Computed values

Crystal  Method  Remark  Result
monoclinic Cu2SiS3(010)/monoclinic Lu2WO6(001) interface  r2SCAN+rVV10  -  work of separation (WoS) 1.61 J/m2; shortest film–substrate distance 1.63 Å; interface dipole potential step ΔV 1.21 eV
1T'-MoTe2(001)/monoclinic Y2SiO5(10-1) interface  r2SCAN+rVV10  -  shortest film–substrate distance 3.02 Å; interface dipole potential step ΔV -0.82 eV
cubic Fe(100)/chalcopyrite CaGeN2(001) interface  r2SCAN+rVV10  this method failed a lab check: work of separation  work of separation (WoS) 2.64 J/m2
tetragonal Bi2O2Se(103)/orthorhombic SiS2(110) interface  r2SCAN+rVV10  -  work of separation (WoS) 0.21 J/m2; shortest film–substrate distance 2.77 Å; interface dipole potential step ΔV 0.17 eV
film of cubic C(110) on X1-La2SiO5(100)  r2SCAN+rVV10 with HSE06 band edges  -  valence-band edge of C above that of La2SiO5 1.68 eV; conduction-band edge of C above that of La2SiO5 0.75 eV
film of tetragonal ZnGeP2(100) on monoclinic YTaO4(001)  r2SCAN+rVV10 with HSE06 band edges  -  valence-band edge of ZnGeP2 above that of YTaO4 3.93 eV; conduction-band edge of ZnGeP2 above that of YTaO4 0.16 eV
cubic YH2(111)/cubic Rb2O(111) interface  r2SCAN+rVV10  this method failed a lab check: work of separation  work of separation (WoS) 0.25 J/m2
crystalline NbN on amorphous HfO2  r2SCAN with HSE06 band edges  a learned potential made the glass; doubtful  hole injection barrier 4.271 eV